amorphous tantalum silicon hafnium oxide (Si/(Ta+Si+Hf) = 0.34, Hf/(Ta+Si+Hf) = 0.15); r2SCAN+rVV10 (remark: a learned potential made the glass; this method failed its lab check; its conductivities tend to be low); harmonic (Allen-Feldman) thermal conductivity at 600 K: 0.750 W/(m K)
a-TiO2, Zn_{i} center, arithmetic mean over sites; HSE (remark: this method failed its lab check; a learned potential made the glass; the carrier often lies away from the defect); (2+/1+) CTL above the VBM: 3.39 eV; (2+/1+) CTL below the CBM: 0.85 eV; (1+/0) CTL above the VBM: 3.63 eV; (1+/0) CTL below the CBM: 0.61 eV
a-LaScON (40.1 at.% La, 2.1 at.% Sc, 46.8 at.% O and 11 at.% N); r2SCAN+rVV10 (remark: a learned potential made the glass); cv (harmonic, 500 K): 0.359 kJ/(kg K); cv (harmonic, 600 K): 0.365 kJ/(kg K)
amorphous As2Se3, holes trapped by the film itself, mean over sites; HSE (remark: this method missed its lab check; a learned potential made the glass); (2+/1+) CTL above the VBM: 0.48 eV; (2+/1+) CTL below the CBM: 1.42 eV; (1+/0) CTL above the VBM: 0.14 eV; (1+/0) CTL below the CBM: 1.77 eV; (2+/0) CTL above the VBM: 0.31 eV; (2+/0) CTL below the CBM: 1.59 eV
a-S-Sb-Ge (29 at.% Sb and 21 at.% Ge, balance S); r2SCAN+rVV10 (remark: a learned potential made the glass); average Born effective charge of Ge: 2.41 e; average Born effective charge of S: -1.98 e; average Born effective charge of Sb: 1.65 e
amorphous indium zinc zirconium gallium oxide (Zn/(In+Zn+Zr+Ga) = 0.27, Zr/(In+Zn+Zr+Ga) = 0.16, Ga/(In+Zn+Zr+Ga) = 0.1); r2SCAN+rVV10 (remark: a learned potential made the glass; this method failed its lab check; its conductivities tend to be low); harmonic (Allen-Feldman) thermal conductivity at 100 K: 0.460 W/(m K); harmonic (Allen-Feldman) thermal conductivity at 150 K: 0.608 W/(m K); harmonic (Allen-Feldman) thermal conductivity at 200 K: 0.710 W/(m K); harmonic (Allen-Feldman) thermal conductivity at 250 K: 0.779 W/(m K); harmonic (Allen-Feldman) thermal conductivity at 400 K: 0.884 W/(m K); harmonic (Allen-Feldman) thermal conductivity at 500 K: 0.915 W/(m K)
a-Ni-Si-B (34 at.% Si and 12 at.% B, balance Ni); r²SCAN (remark: a learned potential made the glass; this method failed its lab check); combined electronic and vibrational thermal conductivity at 100 K: 1.76 W/(m K); combined electronic and vibrational thermal conductivity at 150 K: 2.50 W/(m K); combined electronic and vibrational thermal conductivity at 200 K: 3.19 W/(m K); combined electronic and vibrational thermal conductivity at 250 K: 3.85 W/(m K); combined electronic and vibrational thermal conductivity at 400 K: 5.86 W/(m K); combined electronic and vibrational thermal conductivity at 500 K: 7.22 W/(m K)
amorphous HfSiO4, Ag on Hf's site, mean over sites; HSE (remark: this method missed its lab check; a learned potential made the glass); vertical (Franck–Condon) 0 → -1 transition level above the VBM: 3.13 eV; E_CBM − ε_vert(0→-1): 2.82 eV; vertical (Franck–Condon) -1 → -2 transition level above the VBM: 3.74 eV; E_CBM − ε_vert(-1→-2): 2.21 eV; vertical (Franck–Condon) -2 → -1 transition level above the VBM: 0.61 eV; E_CBM − ε_vert(-2→-1): 5.35 eV